Computed values

According to DFT (r2SCAN), a Bi-for-Sn substitution (BiSn) in monoclinic LaPt$_{3}$Sn [#3] (1 out of 6) has a substitutional energy of 0.94 eV. According to PBEsol+DMFT, a neutral Ti vacancy in NbTi2C3 [P-3m1] (24-atom cell) has a largest paramagnetic-state d-shell local moment at long times of 0.077 Bohr magnetons and a highest instantaneous on-site magnetic moment of the d electrons of 1.638 Bohr magnetons. At the BEEF-vdW level, the (10-10) surface of Nb2CuZn3 [P63/mmc] (4.3 Å film) shows a workfunction of 4.29 eV. At the DFT (r2SCAN) level, the (110) surface of orthorhombic Zr$_{2}$Pt$_{3}$Si$_{4}$ [#64] (film 7.6 angstroms in thickness) shows a surface energy γ of 1.47 J/m2. According to r2SCAN+rVV10, the (001) surface of Y2NiF8 [C2/m] (8.6 Å film) has a valence band maximum below the vacuum level of 5.84 eV. At the DFT (r2SCAN) level, Sn4GeSe5 [I4] shows an orientationally averaged effective hole mass (harmonic average) of 0.255 m_0. At the DFT (r2SCAN) level, orthorhombic ordered Rb$_{0.5}$Cs$_{0.5}$Au$_{2}$P [#22] shows a median optical transition energy of 3.092 eV. According to DFT (r2SCAN), a Pd-for-Ru substitution (PdRu) in Heusler NbRu$_{2}$Al (1 out of 16) has a substitutional energy of 1.22 eV. According to DFT (PBEsol), cubic Ti$_{3}$Al [#223] has an average DOS within approximately ±0.4 eV of the Fermi level of 1.407 states/eV per atom. At the vdW-DF-C09 level, orthorhombic IrW$_{3}$O$_{8}$ [#71] shows an average DOS within approximately ±0.4 eV of the Fermi level of 0.486 states/eV per atom. According to DD-RSH-CAM, a neutral Rb vacancy defect (VRb) in cubic Rb$_{2}$TiBr$_{6}$ [#225] (36-atom simulation cell) (remark: doubtful) has a total magnetization of the cell of 1 Bohr magnetons. At the DFT (PBEsol) level, triclinic Ni$_{8}$PtSi$_{3}$ [#1] (pair in the far arrangement) shows an average DOS within approximately ±0.4 eV of the Fermi level of 0.705 states/eV per atom.